Computed values

Formula  Space group  Functional  Result
Ga4Zn3AuBa2  P-4m2  DFT-r2SCAN  elastic constant C11 99.2 GPa; elastic constant C12 21.0 GPa; elastic constant C13 43.9 GPa; elastic constant C33 79.2 GPa; elastic constant C44 32.8 GPa; elastic constant C66 21.4 GPa
BiTi3  P2_1/m  DFT-r2SCAN  elastic constant C11 155 GPa; elastic constant C12 84.1 GPa; elastic constant C13 45.7 GPa; elastic constant C22 177 GPa; elastic constant C23 59.2 GPa; elastic constant C33 203 GPa
ZnVO(SeO3)2  P21/c  r²SCAN+U  elastic constant C11 125 GPa; elastic constant C12 5.9 GPa; elastic constant C13 32.4 GPa; elastic constant C22 118 GPa; elastic constant C23 12.7 GPa; elastic constant C33 56.7 GPa
WP4O12  C2/m  r²SCAN+U  elastic constant C46 -6.7 GPa